Q: What does r2SCAN meta-GGA give for Pd8Pt2Zn (#12)?
A: The per-atom electron population of the occupied Pd(4d) states is 9.3, the normalized first moment of the occupied Pd 4d projected density of states about E_F is -2.62 eV, the per-atom electron population of the occupied Pt(5d) states is 9.0, the normalized first moment of the occupied Pt 5d projected density of states about E_F is -3.01 eV, the per-atom electron population of the occupied Zn(3d) states is 10 and the normalized first moment of the occupied Zn 3d projected density of states about E_F is -6.91 eV.

Task: estimate the r2SCAN meta-GGA result for Rb4Pa3UO12 (#229).
Answer: per-atom electron population of the occupied Rb(4p) states 5.9, normalized first moment of the occupied Rb 4p projected density of states about the VBM -10.66 eV, per-atom electron population of the occupied Pa(6d) states 1.7, normalized first moment of the occupied Pa 6d projected density of states about the VBM -4.40 eV, per-atom electron population of the occupied Pa(5f) states 1.5 and normalized first moment of the occupied Pa 5f projected density of states about the VBM -3.27 eV

Task: estimate the r2SCAN meta-GGA result for NbVCu2Si4 (#99).
Answer: per-atom electron population of the occupied Nb(4d) states 4.7, normalized first moment of the occupied Nb 4d projected density of states about E_F -2.90 eV, per-atom electron population of the occupied V(3d) states 4.2, normalized first moment of the occupied V 3d projected density of states about E_F -2.13 eV, per-atom electron population of the occupied Cu(3d) states 9.7 and normalized first moment of the occupied Cu 3d projected density of states about E_F -4.09 eV

Task: estimate the r2SCAN meta-GGA result for BaMgGe (#198).
Answer: per-atom electron population of the occupied Ba(5p) states 6.0, normalized first moment of the occupied Ba 5p projected density of states about the VBM -13.69 eV, per-atom electron population of the occupied Ge(4s) states 1.7, normalized first moment of the occupied Ge 4s projected density of states about the VBM -7.62 eV, per-atom electron population of the occupied Ge(4p) states 4.4 and normalized first moment of the occupied Ge 4p projected density of states about the VBM -1.28 eV